Calculated properties

cubic FeNbRuSn (space group #216); r2SCAN; n(Sn 5s) per atom summed over filled states: 1.2; tin 5s band centre (filled states only, Fermi level at zero): -9.02 eV; n(Sn 5p) per atom summed over filled states: 2.9; tin 5p band centre (filled states only, Fermi level at zero): -4.18 eV